HSE06 run on three-coordinated Si defect (2 × Si, 1 × O neighbors) near the interface of Si(001) with Al2O3, 0.6 Å into the Si from interface 2, the lower (001) face of Si against Al2O3, total charge 0, reaction: Si• + HCl → Si-Cl + H (remark: one path at one site in one model; the released atom ends up bonded, not free; an end point may not be fully relaxed; not checked against measurements) finished: ΔE_rxn = -1.15 eV
r²SCAN run on N vacancy near the interface of Si3N4 on polar Al0.25Ga0.75N surfaces, 5.0 Å into the amorphous Si3N4 from interface 1, the metal face, (0001), of Al0.25Ga0.75N against Si3N4, total charge +1, reaction: among the atoms of the N vacancy + H2, a step that breaks Si-N, Si-N and H-H and forms H-Si, N-Si, Si-H, Si-H and Si-N (remark: one path at one site in one model; not checked against measurements) finished: ΔE_rxn = -2.96 eV
r²SCAN+rVV10 run on three-coordinated Ge defect (2 × Ge, 1 × O neighbors) near the interface of Ge(001) with SiO2, 0.6 Å into the Ge from interface 1, total charge 0, reaction: Ge• + HCl → Ge-Cl + H (remark: one path at one site in one model; the released atom ends up bonded, not free; an end point may not be fully relaxed; may include a change elsewhere in the stack; the path dips below its start; not checked against measurements) finished: ΔE_rxn = 0.61 eV
HISS run on a Ga dangling bond (backed by three N) near the interface of Al2SiO5 on GaN(0001), 0.9 Å into the GaN from interface 1, the Ga face, (0001), of GaN against Al2SiO5, total charge 0, reaction: among the atoms of Ga• + H2, a step that breaks H-H and forms Ga-H (remark: one path at one site in one model; the end was held apart, and is no minimum; not checked against measurements) finished: ΔE_rxn = 0.45 eV
r²SCAN+rVV10 run on a regular Si-O bond near the interface of monoclinic HfO2(001) on amorphous SiO2, 0.6 Å into the amorphous SiO2 from interface 1, total charge 0, reaction: Si-O + NH3 → Si-NH2 + H-O (remark: one path at one site in one model; the bonds that change differ from those named; not checked against measurements) finished: ΔE_rxn = 0.33 eV
r²SCAN run on near-interface V_O, SiO2 on Si-strained Si0.75Ge0.25(001), 0.9 Å into the Si0.75Ge0.25 from interface 1, total charge 0, reaction: among the atoms of Si-Si + NH3, a step that breaks N-H and forms Si-H (remark: one path at one site in one model; not checked against measurements) finished: ΔE_rxn = -0.40 eV
RPBE run on Hf2=O• dangling bond near the a-HfO2/1L WSe2 interface, 1.2 Å into the amorphous HfO2 from interface 2, total charge 0, reaction: O-H + H′2 → O-H′ + HH′ (remark: one path at one site in one model; an end point may not be fully relaxed; not checked against measurements) finished: ΔE_rxn = 0.00 eV
RPBE run on threefold-coordinated Ge atom with one dangling bond and three Ge neighbours, near the interface between GeO2 and Ge(001), 1.5 Å into the Ge from interface 2, total charge 0, reaction: Ge• + HCl → Ge-Cl + H (remark: one path at one site in one model; the released atom ends up bonded, not free; an end point may not be fully relaxed; the path dips below its start; the reactants have a lower arrangement; not checked against measurements) finished: ΔE_rxn = -0.11 eV